{"formula": "WO(PO4)", "sg": "P212121", "xc": "r²SCAN+U", "remark": "without LO-TO splitting", "top optical phonon [cm⁻¹]": 1242}
{"formula": "C10H14MnN8O2", "sg": "P-1", "xc": "r²SCAN+rVV10", "vibrational free energy (50 K) [meV/atom]": 199, "vibrational free energy (100 K) [meV/atom]": 197, "vibrational free energy (200 K) [meV/atom]": 190, "vibrational free energy (298 K) [meV/atom]": 178, "vibrational free energy (600 K) [meV/atom]": 119, "vibrational free energy (1000 K) [meV/atom]": 4}
{"formula": "Ag2CrF8", "sg": "P-1", "xc": "DFT (r2SCAN)", "nearest neighbours (Cr–F) [Å]": 1.78, "nearest neighbours (Ag–F) [Å]": 2.11}
{"formula": "SrInAsO", "sg": "P63mc", "xc": "DFT (r2SCAN)", "remark": "signs depend on the cell's orientation", "piezoelectric strain coefficient (d15) [pC/N]": 15.9, "piezoelectric strain coefficient (d31) [pC/N]": 3.9, "piezoelectric strain coefficient (d33) [pC/N]": -5.1}
{"formula": "Ba(OH)2·H2O", "sg": "Pmc21", "xc": "r²SCAN and r²SCAN+rVV10", "electronic permittivity": 2.73, "ionic permittivity": 5.20, "refractive index": 1.65, "birefringence": 0.064, "reflectance below the gap": 0.061, "electronic polarisability [Å³ per formula unit]": 7.24}
{"formula": "Mg2Nb2O7", "sg": "P-1", "xc": "DFT (r2SCAN)", "electronic permittivity": 3.74, "ionic permittivity": 9.75, "refractive index": 1.93, "birefringence": 0.134, "reflectance below the gap": 0.101, "electronic polarisability [Å³ per formula unit]": 15.9}
{"formula": "α-lanthanum disulphide", "case": "T/K = 600", "xc": "DFT (r2SCAN)", "lattice thermal conductivity [W/(m K)]": 1.5, "isotopically pure lattice thermal conductivity [W/(m K)]": 1.5, "lattice thermal conductivity in 100 nm grains [W/(m K)]": 1.3, "lattice thermal diffusivity [mm²/s]": 0.87, "isochoric heat capacity [MJ/(m³ K)]": 1.74, "heat capacity weighted anharmonic linewidth percent of frequency": 3.9}
{"formula": "LaAuOS", "sg": "Cmme", "xc": "DFT (r2SCAN)", "rms displacement at 298 K (O, a) [Å]": 0.081, "rms displacement at 298 K (O, b) [Å]": 0.083, "rms displacement at 298 K (O, c) [Å]": 0.096, "rms displacement at 298 K (S, a) [Å]": 0.104, "rms displacement at 298 K (S, b) [Å]": 0.113, "rms displacement at 298 K (S, c) [Å]": 0.093}
{"formula": "Cu3GaAl2Se6", "sg": "C2", "xc": "DFT (r2SCAN)", "rms displacement along one axis (Se, 0 K) [pm]": 4.2, "rms displacement along one axis (Se, 300 K) [pm]": 9.4}
{"formula": "NiMnIn2O6", "sg": "P21/c", "xc": "r²SCAN+U and PBEsol+U", "electronic permittivity": 7.03, "ionic permittivity": 17.3, "refractive index": 2.65, "birefringence": 0.065, "reflectance below the gap": 0.205, "electronic polarisability [Å³ per formula unit]": 16.6}
{"formula": "In3AlSb4", "sg": "I-42m", "xc": "r²SCAN+rVV10", "vibrational free energy (50 K) [meV/atom]": 24, "vibrational free energy (100 K) [meV/atom]": 18, "vibrational free energy (200 K) [meV/atom]": -8, "vibrational free energy (298 K) [meV/atom]": -45, "vibrational free energy (600 K) [meV/atom]": -202, "vibrational free energy (1000 K) [meV/atom]": -470}
{"formula": "delafossite CoPdO2", "sg": "R-3m", "case": "O 1s core level, reference: IrO2, in space group 136", "xc": "DFT (r2SCAN)", "binding energy from the Fermi level [eV]": 530.20, "binding energy shift [eV]": 0.20, "initial state part of the shift [eV]": -0.09, "screening part of the shift [eV]": 0.29}
{"formula": "Ca2PtGaO6", "sg": "P21/c", "case": "T/K = 600", "xc": "DFT (r2SCAN)", "remark": "metallic, and in good metals electrons carry most of the heat; the lattice part leaves out scattering by electrons, so may be too high", "lattice thermal conductivity within one 100 nm grain (a) [W/(m K)]": 2.5, "lattice thermal conductivity within one 100 nm grain (b) [W/(m K)]": 2.6, "lattice thermal conductivity within one 100 nm grain (c) [W/(m K)]": 2.7}
{"formula": "sodium yttrium borohydride (NaY(BH4)4)", "sg": "Cmcm", "xc": "DFT (r2SCAN)", "volume [Å³ per atom]": 10.5}
{"formula": "SrAlB3O7", "sg": "Cmme", "case": "at 600 K", "xc": "DFT (r2SCAN)", "lattice thermal conductivity within one 100 nm grain (a) [W/(m K)]": 5.3, "lattice thermal conductivity within one 100 nm grain (b) [W/(m K)]": 5.6, "lattice thermal conductivity within one 100 nm grain (c) [W/(m K)]": 4.6}
{"formula": "hexagonal Y2O2S", "sg": "P-3m1", "case": "at 600 K", "xc": "DFT (r2SCAN)", "lattice thermal conductivity [W/(m K)]": 7.4, "isotopically pure lattice thermal conductivity [W/(m K)]": 7.4, "lattice thermal conductivity in 100 nm grains [W/(m K)]": 5.1, "lattice thermal diffusivity [mm²/s]": 3.1, "isochoric heat capacity [MJ/(m³ K)]": 2.40, "heat capacity weighted anharmonic linewidth percent of frequency": 2.5}